Calculated properties

crystal	space group	method	remark	ΔE_f [eV per atom]
pyrite-type MgSe2	Pa-3	PET-OMat-S (machine-learned potential)	-	-0.83
CuAl3As2Se2	P-4m2	PET-OMat-S (machine-learned potential)	-	-0.55
orthorhombic Na2SiP2	Ibam	MACE-MPA-0 (machine-learned potential)	-	-0.42
Hf2WRu	P4/mmm	DFT-LDA	-	-0.34
Sn5GeAs6	Cm	PBEsol+D3(BJ)	doubtful: it includes the strain energy of another functional's geometry	-0.01
ScZr3N	Pm-3m	r2SCAN+rVV10	-	-0.83
trigonal Ag2Ni3Mg	P-3m1	WC	doubtful: it includes the strain energy of another functional's geometry	0.10
tetragonal Mg2Na2PSb	P4mm	r2SCAN meta-GGA	-	-0.68
tetragonal AlB2P2As	I-4m2	r2SCAN meta-GGA	-	-0.26
hexagonal GaAgSc	P-6m2	DFT-LDA	-	-0.52
monoclinic BiPbO2F	P21/m	DFT-LDA	doubtful: it includes the strain energy of another functional's geometry	-1.83
tetragonal BaSe2S	P-421m	HSE06 hybrid DFT	-	-1.14